Calculated properties

a-InGaZnO4 (cooling rate 3 K/ps), O atom (neighbours Ga at 1.87 Å (which has 4 O), Ga at 1.88 Å (5 O), Zn at 1.99 Å (4 O); 2.63 Å from the defect) at interstitial H (charge 0; as H on metal; nearest metals Zn at 1.8 Å, Zn at 1.9 Å, Ga at 2.5 Å, Zn at 2.8 Å and Ga at 3.2 Å) | HSE06 on r²SCAN geometries (remark: a learned potential made the glass; the structure isn't a minimum in HSE06; this form is never the stable one in HSE06) | isotropic ¹⁷O hyperfine coupling -20.5 MHz | principal ¹⁷O hyperfine value (smallest in size) -9.1 MHz | principal ¹⁷O hyperfine value (middle in size) -9.2 MHz | principal ¹⁷O hyperfine value (largest in size) -43.1 MHz